Computed values

- Y₂Si₂O₇ (P4₁2₁2), (102) surface: r2SCAN meta-GGA surface energy σ 1.40 J m⁻²
- Ba₃Ga₂N₄ (Pnna): r2SCAN meta-GGA mass per unit volume 6.14 g/cm³, E_compound − E_competing phases -21 meV per atom, E_coh 4.14 eV per atom; vs experimental value: density 6.148 g/cm³ (orthorhombic, calculated from X-ray cell)
- MgCuBe₄ (F4̄3m): DFT (PBEsol) mass per unit volume 3.44 g/cm³, E_compound − E_competing phases 62 meV per atom, DOS(E_F) 0.26 per eV per atom
- Mn₄Co₈AlSi₃ (Pm3̄m): r2SCAN meta-GGA highest magnetic moment on any atom 3.06 Bohr magnetons, net magnetization 1.26 T, magnitude of the spin polarization at the Fermi level 99 %, FM stabilisation energy against the most favourable competing order 60 meV per magnetic atom